Relaxed structures from a DFT study of a neutral N atom on Si's site in H-covered Si(001)-2×1, strained by +3.0% in its plane

They can include metastable forms and reference structures, such as a clean host or a free molecule. Learned potentials proposed many of the starting structures, and made any amorphous part.

A slab (H48NSi223, net moment 1 μB), relaxed in r2SCAN+rVV10 with the first 64 atoms held:
272
Lattice="15.836 0 0 0 15.836 0 0 0 32.5" pbc="T T F"
H 1.154 1.98 6
H 2.805 1.98 6
H 5.113 1.98 6
H 6.764 1.98 6
H 9.072 1.98 6
H 10.723 1.98 6
H 13.031 1.98 6
H 14.682 1.98 6
H 1.154 5.939 6
H 2.805 5.939 6
H 5.113 5.939 6
H 6.764 5.939 6
H 9.072 5.939 6
H 10.723 5.939 6
H 13.031 5.939 6
H 14.682 5.939 6
H 1.154 9.898 6
H 2.805 9.898 6
H 5.113 9.898 6
H 6.764 9.898 6
H 9.072 9.898 6
H 10.723 9.898 6
H 13.031 9.898 6
H 14.682 9.898 6
H 1.154 13.857 6
H 2.805 13.857 6
H 5.113 13.857 6
H 6.764 13.857 6
H 9.072 13.857 6
H 10.723 13.857 6
H 13.031 13.857 6
H 14.682 13.857 6
Si 0 1.98 6.942
Si 3.959 1.98 6.942
Si 7.918 1.98 6.942
Si 11.877 1.98 6.942
Si 0 5.939 6.942
Si 3.959 5.939 6.942
Si 7.918 5.939 6.942
Si 11.877 5.939 6.942
Si 0 9.898 6.942
Si 3.959 9.898 6.942
Si 7.918 9.898 6.942
Si 11.877 9.898 6.942
Si 0 13.857 6.942
Si 3.959 13.857 6.942
Si 7.918 13.857 6.942
Si 11.877 13.857 6.942
Si 0 0 8.273
Si 3.959 0 8.273
Si 7.918 0 8.273
Si 11.877 0 8.273
Si 0 3.959 8.273
Si 3.959 3.959 8.273
Si 7.918 3.959 8.273
Si 11.877 3.959 8.273
Si 0 7.918 8.273
Si 3.959 7.918 8.273
Si 7.918 7.918 8.273
Si 11.877 7.918 8.273
Si 0 11.877 8.273
Si 3.959 11.877 8.273
Si 7.918 11.877 8.273
Si 11.877 11.877 8.273
Si 1.983 0 9.592
Si 5.948 0 9.606
Si 9.896 0 9.599
Si 13.86 0 9.6
Si 1.98 3.954 9.586
Si 5.95 3.968 9.607
Si 9.873 4.009 9.643
Si 13.859 3.959 9.597
Si 1.979 7.918 9.587
Si 5.927 7.918 9.582
Si 9.904 7.918 9.589
Si 13.858 7.918 9.596
Si 9.873 11.827 9.643
Si 1.98 11.882 9.586
Si 5.95 11.869 9.607
Si 13.859 11.877 9.597
Si 1.995 1.979 10.911
Si 5.961 1.989 10.928
Si 9.907 1.996 10.915
Si 13.87 1.981 10.925
Si 1.97 5.933 10.897
Si 13.854 5.939 10.921
Si 5.931 5.965 10.927
Si 1.97 9.903 10.897
Si 5.932 9.872 10.928
Si 13.854 9.897 10.921
Si 5.961 13.847 10.928
Si 9.907 13.84 10.915
Si 1.995 13.857 10.911
Si 13.87 13.855 10.925
Si 9.834 6.034 11.013
Si 9.834 9.801 11.013
Si 0.026 1.979 12.24
Si 3.973 1.982 12.239
Si 7.948 2.05 12.249
Si 11.886 1.985 12.242
Si 0.013 5.937 12.235
Si 3.939 5.94 12.217
Si 0.013 9.899 12.235
Si 3.939 9.897 12.217
Si 7.948 13.786 12.249
Si 0.026 13.856 12.24
Si 3.973 13.854 12.239
Si 11.886 13.851 12.242
Si 11.877 5.954 12.251
Si 11.877 9.883 12.251
Si 7.804 6.291 12.37
Si 7.804 9.545 12.37
N 7.452 7.918 13.214
Si 3.998 7.918 13.528
Si 0.039 0 13.564
Si 3.979 0 13.56
Si 7.959 0 13.553
Si 11.894 0 13.562
Si 0.039 3.96 13.562
Si 3.979 3.967 13.554
Si 11.894 3.968 13.565
Si 7.946 4.114 13.563
Si 0.084 7.918 13.553
Si 11.992 7.918 13.578
Si 7.946 11.722 13.563
Si 0.039 11.876 13.562
Si 3.979 11.87 13.554
Si 11.894 11.869 13.565
Si 6.166 7.918 14.526
Si 2.014 0 14.908
Si 5.977 0 14.853
Si 9.927 0 14.906
Si 13.888 0 14.863
Si 2.016 3.961 14.904
Si 5.976 3.96 14.854
Si 9.925 3.979 14.906
Si 13.891 3.961 14.864
Si 2.051 7.918 14.896
Si 13.964 7.918 14.876
Si 2.016 11.875 14.904
Si 5.976 11.875 14.854
Si 9.925 11.857 14.906
Si 13.891 11.875 14.864
Si 10.16 7.918 15.015
Si 6.07 6.005 16.043
Si 6.07 9.831 16.043
Si 2.024 1.982 16.24
Si 5.987 1.979 16.165
Si 9.934 1.987 16.233
Si 13.898 1.98 16.177
Si 2.045 5.945 16.231
Si 13.925 5.937 16.182
Si 2.045 9.89 16.231
Si 13.925 9.899 16.182
Si 9.934 13.849 16.233
Si 2.024 13.854 16.24
Si 5.987 13.856 16.165
Si 13.898 13.856 16.177
Si 9.98 5.931 16.264
Si 9.979 9.905 16.264
Si 0.011 1.981 17.534
Si 4.049 1.982 17.522
Si 7.927 1.981 17.528
Si 11.956 1.983 17.531
Si 0.034 5.939 17.536
Si 4.109 5.985 17.451
Si 7.945 5.952 17.505
Si 0.034 9.897 17.536
Si 4.108 9.851 17.451
Si 7.945 9.884 17.504
Si 0.011 13.855 17.534
Si 4.049 13.853 17.522
Si 7.927 13.855 17.528
Si 11.956 13.853 17.531
Si 11.994 5.937 17.552
Si 11.994 9.899 17.552
Si 4.068 0 18.849
Si 4.099 3.991 18.805
Si 7.926 3.97 18.839
Si 4.084 7.918 18.832
Si 7.93 7.918 18.847
Si 4.099 11.845 18.805
Si 7.926 11.866 18.839
Si 0.004 0 18.858
Si 7.921 0 18.853
Si 11.975 0 18.854
Si 0.016 3.961 18.86
Si 11.995 3.954 18.868
Si 0.013 7.918 18.862
Si 11.993 7.918 18.871
Si 0.016 11.875 18.86
Si 11.994 11.882 18.868
Si 2.066 3.976 20.041
Si 2.067 11.86 20.041
Si 2.042 0 20.063
Si 9.949 0 20.071
Si 9.955 3.965 20.065
Si 2.054 7.918 20.057
Si 9.956 7.918 20.072
Si 9.955 11.871 20.065
Si 5.995 0 20.286
Si 13.91 0 20.29
Si 6.003 3.968 20.275
Si 13.925 3.957 20.299
Si 6.003 7.918 20.281
Si 13.922 7.918 20.302
Si 6.003 11.868 20.275
Si 13.924 11.879 20.299
Si 2.059 1.991 21.331
Si 9.955 1.984 21.348
Si 2.051 5.941 21.344
Si 2.051 9.894 21.344
Si 2.059 13.845 21.331
Si 9.955 13.852 21.349
Si 9.957 5.939 21.355
Si 9.957 9.897 21.355
Si 6.001 1.986 21.648
Si 6.002 13.85 21.648
Si 13.921 1.978 21.665
Si 6.003 5.941 21.656
Si 13.92 5.937 21.67
Si 6.003 9.895 21.655
Si 13.921 9.899 21.67
Si 13.921 13.858 21.665
Si 0.209 1.984 22.826
Si 3.895 1.984 22.832
Si 8.109 1.983 22.838
Si 11.803 1.981 22.842
Si 0.204 5.938 22.838
Si 3.893 5.939 22.84
Si 8.111 5.939 22.845
Si 11.804 5.938 22.848
Si 0.204 9.897 22.838
Si 3.893 9.896 22.84
Si 8.111 9.897 22.845
Si 11.804 9.898 22.848
Si 0.21 13.851 22.826
Si 3.895 13.852 22.833
Si 8.109 13.853 22.838
Si 11.803 13.855 22.842
Si 0.849 0 23.994
Si 3.265 0 24.002
Si 8.742 0 24.011
Si 11.161 0 24.013
Si 0.841 3.959 24.012
Si 3.258 3.959 24.014
Si 8.745 3.959 24.019
Si 11.164 3.958 24.021
Si 0.84 7.918 24.014
Si 3.258 7.918 24.016
Si 8.746 7.918 24.021
Si 11.165 7.918 24.022
Si 0.841 11.877 24.012
Si 3.258 11.877 24.014
Si 8.745 11.877 24.019
Si 11.164 11.878 24.021
H 0.348 -0.001 25.401
H 3.758 0 25.412
H 8.247 0 25.42
H 11.653 0 25.423
H 0.342 3.955 25.42
H 3.755 3.956 25.422
H 8.249 3.957 25.428
H 11.659 3.956 25.43
H 0.343 7.918 25.423
H 3.753 7.918 25.426
H 8.251 7.918 25.43
H 11.659 7.918 25.432
H 0.342 11.881 25.42
H 3.755 11.88 25.422
H 8.249 11.879 25.428
H 11.659 11.88 25.43

A slab (H47NSi223), relaxed in r2SCAN+rVV10 with the first 64 atoms held:
271
Lattice="15.836 0 0 0 15.836 0 0 0 32.5" pbc="T T F"
H 1.154 1.98 6
H 2.805 1.98 6
H 5.113 1.98 6
H 6.764 1.98 6
H 9.072 1.98 6
H 10.723 1.98 6
H 13.031 1.98 6
H 14.682 1.98 6
H 1.154 5.939 6
H 2.805 5.939 6
H 5.113 5.939 6
H 6.764 5.939 6
H 9.072 5.939 6
H 10.723 5.939 6
H 13.031 5.939 6
H 14.682 5.939 6
H 1.154 9.898 6
H 2.805 9.898 6
H 5.113 9.898 6
H 6.764 9.898 6
H 9.072 9.898 6
H 10.723 9.898 6
H 13.031 9.898 6
H 14.682 9.898 6
H 1.154 13.857 6
H 2.805 13.857 6
H 5.113 13.857 6
H 6.764 13.857 6
H 9.072 13.857 6
H 10.723 13.857 6
H 13.031 13.857 6
H 14.682 13.857 6
Si 0 1.98 6.942
Si 3.959 1.98 6.942
Si 7.918 1.98 6.942
Si 11.877 1.98 6.942
Si 0 5.939 6.942
Si 3.959 5.939 6.942
Si 7.918 5.939 6.942
Si 11.877 5.939 6.942
Si 0 9.898 6.942
Si 3.959 9.898 6.942
Si 7.918 9.898 6.942
Si 11.877 9.898 6.942
Si 0 13.857 6.942
Si 3.959 13.857 6.942
Si 7.918 13.857 6.942
Si 11.877 13.857 6.942
Si 0 0 8.273
Si 3.959 0 8.273
Si 7.918 0 8.273
Si 11.877 0 8.273
Si 0 3.959 8.273
Si 3.959 3.959 8.273
Si 7.918 3.959 8.273
Si 11.877 3.959 8.273
Si 0 7.918 8.273
Si 3.959 7.918 8.273
Si 7.918 7.918 8.273
Si 11.877 7.918 8.273
Si 0 11.877 8.273
Si 3.959 11.877 8.273
Si 7.918 11.877 8.273
Si 11.877 11.877 8.273
Si 1.98 0 9.595
Si 5.938 0 9.604
Si 9.897 0 9.597
Si 13.857 0 9.603
Si 1.979 3.959 9.597
Si 5.938 3.958 9.605
Si 9.897 3.958 9.598
Si 13.857 3.958 9.605
Si 1.979 7.918 9.598
Si 5.938 7.918 9.605
Si 9.898 7.918 9.598
Si 13.857 7.918 9.605
Si 1.979 11.877 9.597
Si 5.938 11.878 9.605
Si 9.898 11.878 9.598
Si 13.857 11.878 9.605
Si 1.98 1.978 10.92
Si 5.937 1.978 10.935
Si 9.897 1.978 10.923
Si 13.858 1.977 10.936
Si 1.979 5.938 10.922
Si 5.937 5.938 10.935
Si 9.898 5.938 10.923
Si 13.858 5.937 10.935
Si 1.979 9.898 10.922
Si 5.937 9.898 10.935
Si 9.898 9.898 10.923
Si 13.858 9.899 10.935
Si 1.98 13.858 10.92
Si 5.937 13.858 10.935
Si 9.897 13.858 10.923
Si 13.858 13.859 10.936
Si 0.011 1.974 12.256
Si 3.948 1.977 12.256
Si 7.924 1.977 12.256
Si 11.871 1.977 12.256
Si 0.009 5.936 12.258
Si 3.95 5.937 12.257
Si 7.925 5.937 12.256
Si 11.871 5.937 12.257
Si 0.009 9.9 12.258
Si 3.95 9.899 12.257
Si 7.925 9.899 12.256
Si 11.87 9.899 12.257
Si 0.011 13.861 12.256
Si 3.948 13.859 12.256
Si 7.924 13.859 12.256
Si 11.871 13.86 12.256
Si 0.019 0 13.594
Si 3.942 0 13.589
Si 7.925 0 13.588
Si 11.869 0 13.589
Si 0.013 3.952 13.583
Si 3.945 3.956 13.584
Si 7.927 3.955 13.583
Si 11.868 3.955 13.583
Si 0.013 7.918 13.584
Si 3.946 7.918 13.584
Si 7.927 7.918 13.583
Si 11.869 7.918 13.583
Si 0.013 11.884 13.583
Si 3.945 11.881 13.584
Si 7.927 11.88 13.583
Si 11.868 11.881 13.583
Si 5.931 0 14.89
Si 9.897 0 14.939
Si 13.862 0 14.891
Si 13.861 3.95 14.885
Si 1.978 3.953 14.94
Si 5.935 3.953 14.886
Si 9.897 3.953 14.932
Si 1.979 7.918 14.94
Si 5.936 7.918 14.885
Si 9.898 7.918 14.932
Si 13.859 7.918 14.886
Si 1.978 11.883 14.94
Si 5.935 11.883 14.886
Si 9.897 11.883 14.932
Si 13.861 11.886 14.885
Si 1.984 0 14.96
Si 5.931 1.976 16.209
Si 13.86 1.975 16.213
Si 5.934 5.934 16.198
Si 13.865 5.93 16.195
Si 5.934 9.902 16.198
Si 13.865 9.906 16.195
Si 5.931 13.86 16.209
Si 13.86 13.861 16.212
Si 1.983 1.985 16.301
Si 9.896 1.978 16.28
Si 1.976 5.932 16.273
Si 9.899 5.934 16.264
Si 1.976 9.904 16.273
Si 9.899 9.903 16.264
Si 1.983 13.851 16.301
Si 9.896 13.858 16.28
Si 11.922 5.925 17.545
Si 11.922 9.91 17.545
Si 4.007 1.989 17.598
Si 7.872 1.973 17.568
Si 11.916 1.97 17.572
Si 15.794 1.983 17.589
Si 3.992 5.933 17.562
Si 7.879 5.932 17.551
Si 15.798 5.935 17.57
Si 3.992 9.903 17.562
Si 7.879 9.905 17.551
Si 15.798 9.901 17.57
Si 4.007 13.847 17.598
Si 7.872 13.864 17.568
Si 11.916 13.866 17.572
Si 15.794 13.853 17.589
Si 11.951 7.918 18.84
Si 4.015 0 18.919
Si 7.863 0 18.908
Si 11.916 0 18.919
Si 15.779 0 18.916
Si 4.027 3.98 18.93
Si 7.857 3.955 18.885
Si 11.935 3.952 18.888
Si 15.779 3.968 18.919
Si 3.992 7.918 18.869
Si 7.865 7.918 18.86
Si 15.786 7.918 18.892
Si 4.027 11.856 18.93
Si 7.857 11.881 18.885
Si 11.935 11.883 18.888
Si 15.779 11.868 18.919
Si 9.924 7.918 20.02
Si 1.978 0 20.126
Si 9.881 0 20.144
Si 9.891 3.918 20.073
Si 1.982 3.967 20.126
Si 1.978 7.918 20.109
Si 1.982 11.869 20.127
Si 9.891 11.918 20.073
Si 5.92 7.918 20.281
Si 13.851 7.918 20.314
Si 5.946 0 20.358
Si 13.846 0 20.356
Si 5.972 3.995 20.377
Si 13.84 3.973 20.359
Si 5.972 11.841 20.377
Si 13.84 11.863 20.359
Si 9.916 5.924 21.272
Si 9.916 9.911 21.272
Si 1.977 1.983 21.406
Si 9.881 1.988 21.419
Si 1.981 5.949 21.406
Si 1.981 9.887 21.406
Si 9.881 13.848 21.419
Si 1.977 13.853 21.406
Si 5.946 1.997 21.724
Si 13.842 1.987 21.727
Si 5.984 6.026 21.733
Si 13.821 5.975 21.722
Si 5.983 9.81 21.733
Si 13.821 9.861 21.722
Si 5.946 13.839 21.724
Si 13.842 13.849 21.727
Si 8.184 6.271 22.817
Si 8.184 9.565 22.817
Si 0.13 1.984 22.898
Si 3.826 1.986 22.895
Si 11.724 1.996 22.913
Si 8.044 2.061 22.922
Si 0.12 5.951 22.892
Si 3.839 5.96 22.895
Si 11.656 5.971 22.858
Si 0.12 9.885 22.892
Si 3.839 9.876 22.895
Si 11.656 9.865 22.859
Si 8.044 13.775 22.922
Si 11.724 13.84 22.913
Si 0.129 13.852 22.898
Si 3.826 13.85 22.895
N 8.778 7.918 23.371
Si 10.556 7.918 23.815
Si 8.672 4.159 24.049
Si 8.672 11.678 24.049
Si 0.771 0 24.069
Si 3.191 0 24.067
Si 8.668 0 24.073
Si 11.086 0 24.072
Si 0.772 3.971 24.063
Si 3.195 3.973 24.061
Si 11.076 4.002 24.054
Si 0.761 7.918 24.08
Si 3.177 7.918 24.085
Si 11.076 11.834 24.054
Si 0.772 11.865 24.063
Si 3.195 11.863 24.061
H 10.621 7.918 25.303
H 0.281 0 25.48
H 3.684 0 25.477
H 8.192 0 25.49
H 11.576 0 25.484
H 0.285 3.973 25.476
H 3.682 3.972 25.473
H 11.59 4.045 25.456
H 8.187 4.13 25.463
H 0.259 7.918 25.487
H 3.675 7.918 25.493
H 8.186 11.705 25.463
H 11.589 11.791 25.456
H 0.286 11.862 25.476
H 3.682 11.864 25.473

A slab (H48NSi223, net moment 1 μB), relaxed in r2SCAN+rVV10 with the first 64 atoms held:
272
Lattice="15.836 0 0 0 15.836 0 0 0 32.5" pbc="T T F"
H 1.154 1.98 6
H 2.805 1.98 6
H 5.113 1.98 6
H 6.764 1.98 6
H 9.072 1.98 6
H 10.723 1.98 6
H 13.031 1.98 6
H 14.682 1.98 6
H 1.154 5.939 6
H 2.805 5.939 6
H 5.113 5.939 6
H 6.764 5.939 6
H 9.072 5.939 6
H 10.723 5.939 6
H 13.031 5.939 6
H 14.682 5.939 6
H 1.154 9.898 6
H 2.805 9.898 6
H 5.113 9.898 6
H 6.764 9.898 6
H 9.072 9.898 6
H 10.723 9.898 6
H 13.031 9.898 6
H 14.682 9.898 6
H 1.154 13.857 6
H 2.805 13.857 6
H 5.113 13.857 6
H 6.764 13.857 6
H 9.072 13.857 6
H 10.723 13.857 6
H 13.031 13.857 6
H 14.682 13.857 6
Si 0 1.98 6.942
Si 3.959 1.98 6.942
Si 7.918 1.98 6.942
Si 11.877 1.98 6.942
Si 0 5.939 6.942
Si 3.959 5.939 6.942
Si 7.918 5.939 6.942
Si 11.877 5.939 6.942
Si 0 9.898 6.942
Si 3.959 9.898 6.942
Si 7.918 9.898 6.942
Si 11.877 9.898 6.942
Si 0 13.857 6.942
Si 3.959 13.857 6.942
Si 7.918 13.857 6.942
Si 11.877 13.857 6.942
Si 0 0 8.273
Si 3.959 0 8.273
Si 7.918 0 8.273
Si 11.877 0 8.273
Si 0 3.959 8.273
Si 3.959 3.959 8.273
Si 7.918 3.959 8.273
Si 11.877 3.959 8.273
Si 0 7.918 8.273
Si 3.959 7.918 8.273
Si 7.918 7.918 8.273
Si 11.877 7.918 8.273
Si 0 11.877 8.273
Si 3.959 11.877 8.273
Si 7.918 11.877 8.273
Si 11.877 11.877 8.273
Si 1.98 0 9.595
Si 5.938 0 9.604
Si 9.898 0 9.597
Si 13.857 0 9.603
Si 1.979 3.959 9.597
Si 5.938 3.958 9.605
Si 9.898 3.958 9.598
Si 13.857 3.958 9.605
Si 1.979 7.918 9.597
Si 5.938 7.918 9.605
Si 9.898 7.918 9.598
Si 13.857 7.918 9.605
Si 1.979 11.877 9.597
Si 5.938 11.878 9.605
Si 9.898 11.878 9.598
Si 13.857 11.878 9.605
Si 1.98 1.978 10.92
Si 5.937 1.978 10.935
Si 9.898 1.978 10.923
Si 13.858 1.978 10.935
Si 1.979 5.938 10.921
Si 5.938 5.938 10.935
Si 9.898 5.938 10.923
Si 13.857 5.938 10.935
Si 1.979 9.898 10.921
Si 5.938 9.898 10.935
Si 9.898 9.898 10.923
Si 13.857 9.898 10.935
Si 1.98 13.858 10.92
Si 5.937 13.858 10.935
Si 9.898 13.858 10.923
Si 13.858 13.858 10.935
Si 0.011 1.976 12.256
Si 3.949 1.978 12.256
Si 7.925 1.978 12.256
Si 11.871 1.978 12.256
Si 0.009 5.936 12.257
Si 3.95 5.938 12.256
Si 7.925 5.937 12.256
Si 11.87 5.937 12.256
Si 0.009 9.899 12.257
Si 3.95 9.899 12.256
Si 7.925 9.898 12.256
Si 11.87 9.899 12.256
Si 0.011 13.86 12.256
Si 3.949 13.859 12.256
Si 7.925 13.858 12.256
Si 11.871 13.859 12.256
Si 0.016 0 13.591
Si 3.943 0 13.588
Si 7.927 0 13.588
Si 11.869 0 13.588
Si 0.013 3.954 13.582
Si 3.946 3.957 13.583
Si 7.928 3.956 13.584
Si 11.869 3.957 13.583
Si 0.013 7.918 13.583
Si 3.946 7.918 13.583
Si 7.928 7.918 13.583
Si 11.869 7.918 13.582
Si 0.013 11.882 13.582
Si 3.946 11.88 13.583
Si 7.928 11.879 13.584
Si 11.869 11.88 13.583
Si 5.932 0 14.889
Si 9.898 0 14.939
Si 13.861 0 14.891
Si 1.979 3.955 14.938
Si 5.936 3.955 14.885
Si 9.898 3.955 14.933
Si 13.861 3.952 14.885
Si 1.979 7.918 14.938
Si 5.936 7.918 14.884
Si 9.899 7.918 14.932
Si 13.86 7.918 14.886
Si 1.979 11.881 14.938
Si 5.936 11.881 14.885
Si 9.898 11.881 14.933
Si 13.861 11.884 14.885
Si 1.982 0 14.954
Si 5.933 1.978 16.207
Si 13.859 1.977 16.211
Si 5.934 5.936 16.197
Si 13.866 5.932 16.196
Si 5.933 9.9 16.197
Si 13.865 9.904 16.196
Si 5.933 13.859 16.207
Si 13.86 13.859 16.211
Si 1.982 1.984 16.293
Si 9.897 1.979 16.279
Si 1.979 5.934 16.273
Si 9.901 5.935 16.266
Si 1.979 9.902 16.273
Si 9.9 9.901 16.266
Si 1.982 13.852 16.292
Si 9.897 13.857 16.279
Si 7.879 5.933 17.549
Si 11.924 5.927 17.549
Si 7.879 9.903 17.55
Si 11.924 9.908 17.549
Si 4.002 1.985 17.587
Si 7.874 1.973 17.566
Si 11.917 1.973 17.572
Si 15.795 1.983 17.584
Si 3.994 5.934 17.563
Si 15.8 5.936 17.569
Si 3.994 9.902 17.563
Si 15.8 9.9 17.569
Si 4.003 13.851 17.588
Si 7.874 13.863 17.565
Si 11.917 13.863 17.571
Si 15.796 13.853 17.584
Si 11.956 7.918 18.847
Si 4.012 0 18.911
Si 7.863 0 18.903
Si 11.921 0 18.913
Si 15.78 0 18.91
Si 4.018 3.973 18.919
Si 7.855 3.957 18.883
Si 11.935 3.955 18.891
Si 15.779 3.967 18.913
Si 3.999 7.918 18.876
Si 7.863 7.918 18.86
Si 15.791 7.918 18.892
Si 4.019 11.863 18.919
Si 7.855 11.879 18.882
Si 11.936 11.881 18.89
Si 15.78 11.869 18.913
Si 9.922 7.918 20.019
Si 1.978 0 20.12
Si 9.886 0 20.13
Si 9.887 3.93 20.075
Si 1.98 3.964 20.12
Si 1.982 7.918 20.109
Si 1.981 11.873 20.12
Si 9.888 11.907 20.074
Si 5.942 0 20.345
Si 13.85 0 20.348
Si 5.929 7.918 20.29
Si 13.858 7.918 20.316
Si 5.963 3.983 20.36
Si 13.845 3.968 20.352
Si 5.964 11.852 20.36
Si 13.845 11.868 20.352
Si 9.921 5.935 21.274
Si 9.922 9.902 21.273
Si 1.978 1.982 21.401
Si 9.883 1.985 21.403
Si 1.986 5.945 21.4
Si 1.987 9.891 21.4
Si 1.979 13.855 21.401
Si 9.884 13.851 21.403
Si 5.946 1.99 21.714
Si 13.846 1.984 21.72
Si 5.977 6 21.717
Si 13.84 5.968 21.715
Si 5.977 9.835 21.717
Si 13.841 9.868 21.715
Si 5.946 13.845 21.714
Si 13.846 13.852 21.72
Si 11.674 5.953 22.846
Si 8.166 6.108 22.806
Si 8.168 9.726 22.805
Si 11.675 9.885 22.845
Si 0.132 1.982 22.894
Si 3.828 1.982 22.888
Si 8.047 2.02 22.902
Si 11.726 1.988 22.897
Si 0.132 5.947 22.891
Si 3.842 5.952 22.891
Si 0.132 9.889 22.891
Si 3.843 9.883 22.891
Si 8.047 13.814 22.902
Si 11.726 13.849 22.896
Si 0.132 13.854 22.893
Si 3.829 13.853 22.888
N 8.784 7.922 23.528
Si 10.708 7.92 23.818
Si 11.077 3.985 24.039
Si 8.677 4.077 24.014
Si 8.678 11.757 24.014
Si 11.078 11.851 24.039
Si 0.773 0 24.065
Si 3.193 0 24.062
Si 8.672 -0.001 24.052
Si 11.085 0 24.06
Si 0.776 3.966 24.061
Si 3.197 3.966 24.058
Si 0.773 7.918 24.074
Si 3.189 7.918 24.074
Si 0.776 11.87 24.061
Si 3.198 11.869 24.058
H 8.422 7.921 24.486
H 10.743 7.92 25.309
H 11.588 4.035 25.442
H 8.159 4.105 25.416
H 8.16 11.729 25.416
H 11.589 11.801 25.442
H 0.283 0 25.477
H 3.687 0 25.472
H 8.182 -0.001 25.464
H 11.587 0 25.468
H 0.289 3.97 25.474
H 3.687 3.967 25.47
H 0.281 7.918 25.484
H 3.686 7.918 25.483
H 0.29 11.866 25.474
H 3.687 11.869 25.47
